Calculated properties

DFT-PBEsol gives CuSbF4 (Cmmm) (remark: doubtful) a density of states within about 0.2 eV of the Fermi level of 0.371 states/eV per atom.
WC gives VGa3 (Pm-3n) (at 20 GPa) (remark: not the ground state) a density of states within about 0.2 eV of the Fermi level of 0.782 states/eV per atom, a spin polarisation near the Fermi level of 58.96 % and a largest spin moment on one atom of 0.418 μB.
DFT-PBEsol predicts that NiAs-type palladium monoantimonide (lattice parameters set to TiSb values) has a density of states within about 0.2 eV of the Fermi level of 0.464 states/eV per atom and a mean Fermi velocity of 8.187 10⁵ m/s.
revPBE gives CdTiH3F3 (Pmmm) (-1.2% uniaxial strain along [010]) a density of states within about 0.2 eV of the Fermi level of 0.114 states/eV per atom, a spin polarisation near the Fermi level of 70.72 % and a largest spin moment on one atom of 0.379 μB.
DFT (r2SCAN) gives MnP-type FeAs (Pnma) (+2.4% biaxial strain in the (010) plane, other dimensions held) (remark: doubtful) a density of states within about 0.2 eV of the Fermi level of 0.112 states/eV per atom.
DFT-PBEsol gives NiCo3 (P2/m) (under uniaxial strain of +0.5% in the [001] direction) a density of states within about 0.2 eV of the Fermi level of 0.851 states/eV per atom, a spin polarisation near the Fermi level of -64.15 %, a largest spin moment on one atom of 1.650 μB, an energy relative to the unstrained cell of 0.314 meV/atom and a uniaxial stress, positive in tension of 1.980 GPa.
DFT-PBEsol gives AlTiN2 (P-4m2) (lattice parameters set to GaAlN2 values) a density of states within about 0.2 eV of the Fermi level of 0.536 states/eV per atom and a mean Fermi velocity of 3.214 10⁵ m/s.
DFT-PBE predicts that NbZrO4 (P4/mmm) (+3.6% uniaxial strain along [110]) has a density of states within about 0.2 eV of the Fermi level of 0.747 states/eV per atom, an energy relative to the unstrained cell of 18.24 meV/atom and a uniaxial stress, positive in tension of 15.04 GPa.
BLYP gives W3TaN4 (Amm2) (under biaxial strain of +2% in the (001) plane) a density of states within about 0.2 eV of the Fermi level of 0.527 states/eV per atom, an energy relative to the unstrained cell of 18.20 meV/atom and a mean in-plane stress, positive in tension of 12.50 GPa.
DFT-PBE gives Al2CuCo (P4/mmm) (pressurized to 2 GPa) a density of states within about 0.2 eV of the Fermi level of 0.366 states/eV per atom, a spin polarisation near the Fermi level of 1.91 % and a largest spin moment on one atom of 0.511 μB.
WC gives ordered Zr0.5Ti0.5Se2 (P-4m2) (remark: doubtful) a density of states within about 0.2 eV of the Fermi level of 0.114 states/eV per atom.
optB88-vdW gives PtZrSe4 (P-3m1) a density of states within about 0.2 eV of the Fermi level of 0.153 states/eV per atom.